At the GGA-PBEsol level, a single Rh adatom at an A-type step on Rh(111) with Co in every other edge site (remark: the added element's arrangement is assumed) shows a d(Rh)_min at the bottom of the step of 2.49 Å, an adatom Bader charge at the step's foot of -0.06 e and a magnitude of the Hirshfeld spin moment at the step's foot of 0.33 Bohr magnetons.
According to r²SCAN+rVV10, a single Co adatom on 1 ML pseudomorphic Rh/Ru(0001) (remark: the added element's arrangement is assumed) has a nearest Rh neighbor distance in the transition-state geometry of the most favorable hop of 2.37 Å, a height above the topmost atom of the clean surface at the saddle point of the lowest-barrier hop of 1.90 Å, a QTAIM (Bader) charge at the saddle point of the lowest-barrier hop of 0.36 e and an abs(μ_spin) on the adatom (Hirshfeld, easiest-hop saddle) of 2.34 Bohr magnetons.
According to GGA-PBEsol, an isolated Cu atom adsorbed on Ir(111) covered by two pseudomorphic Rh overlayers (remark: the added element's arrangement is assumed) has a distance to the closest Rh atom at the energetically most favorable site of 2.47 Å, a h_ad at the global-minimum site (zero at the clean surface's outermost atom) of 1.88 Å, a net Bader charge at the lowest-energy adsorption site of 0.17 e, a magnitude of the adatom's Hirshfeld magnetic moment (spin only) at the lowest-energy site of 0.00 Bohr magnetons and a relative energy of the hcp site with respect to the fcc site of 0.010 eV.